Compound & Symmetry & System & Functional & Remark & Surface energy [J/m2] \\
\hline
Ta4NiAl & P4/mcc & (310) surface plane, spin-unpolarized & r2SCAN & - & 2.9 \\
Nb3Co & Pm-3n & (100) surface plane & r2SCAN & - & 2.6 \\
Pd7Au & Fm-3m & (100) surface plane & r2SCAN & - & 1.7 \\
Mo3Si4 & I4/mmm & (112) surface plane & r2SCAN & - & 2.4 \\
NbVInC & P6_3mc & (10-11) surface plane & PBEsol & - & 2.1 \\
Mg3CdTe4 & P-43m & (210) surface & r2SCAN & - & 0.4 \\
Hf2CuGe2 & P4/mbm & (310) surface plane & r2SCAN & - & 1.4 \\
lithium trivanadate & P2_1/m & (10-1) surface plane & r2SCAN & may be polar & 0.7 \\
B2 TiTc & - & (111) surface plane & r2SCAN & - & 2.9 \\
Cu2InS3 & Cc & (22-1) surface plane & r2SCAN+rVV10 & - & 0.8 \\
Suzuki-type Na6CdCl8 & - & (210) surface plane & r2SCAN & - & 0.3 \\
CuHg2AlS4 & I-4 & (110) surface plane & r2SCAN & - & 0.5 \\
Sr3Sc(BO3)3 & R-3 & (11-20) surface plane & r2SCAN & - & 1.0 \\
Y6CN2 & C2/m & (40-1) surface plane & r2SCAN & - & 1.2 \\
Fe3Ni2 & I4/mmm & (103) surface plane & r2SCAN & - & 2.5 \\
Sc2SnTe4 & C2/m & (001) surface plane & r2SCAN+rVV10 & - & 0.4 \\
CaCu5-type lanthanum pentanickel & P6/mmm & (30-31) surface plane & r2SCAN & - & 1.9 \\
TeSO4 & Cc & (11-1) surface plane, alternative slab cut & r2SCAN+rVV10 & may be polar & 0.7 \\
A15 Ta3Sb & - & (321) surface plane & r2SCAN & - & 2.1 \\
Mg4CdTe5 & I-4 & (121) surface & r2SCAN+rVV10 & - & 0.6 \\
Nd3InS6 & Pnnm & (310) surface plane & r2SCAN+rVV10 & perhaps lowered by a distortion & 1.0 \\
Sr2SF2 & P-3m1 & (01-13) surface plane & r2SCAN & - & 0.6 \\
Ta6O & C2/m & (131) surface plane & r2SCAN & - & 2.6 \\
Cs2Te3 & Cmc2_1 & (221) surface plane & r2SCAN+rVV10 & - & 0.3 \\
stillwellite-(Ce) (CeSiBO5) & - & (10-10) surface plane & r2SCAN & - & 1.1 \\
ScZr2Ga2 & P4/mbm & (210) surface plane & r2SCAN & - & 1.8 \\
VFe14Al & Cmmm & (001) surface plane & r2SCAN & - & 2.4 \\
CrAl7 & Cmmm & (101) surface plane & r2SCAN & - & 1.0 \\
NaSr2NdTi4O12 & P-42m & (210) surface plane & r2SCAN+rVV10 & - & 1.5 \\
FeCoB & Fmmm & (111) surface & r2SCAN & - & 2.7 \\
Pr2Pd4P3 & I-4m2 & (105) surface plane & r2SCAN & - & 1.3 \\
Ti2Cu3 & P4/nmm & (103) surface plane & r2SCAN+rVV10 & - & 2.6 \\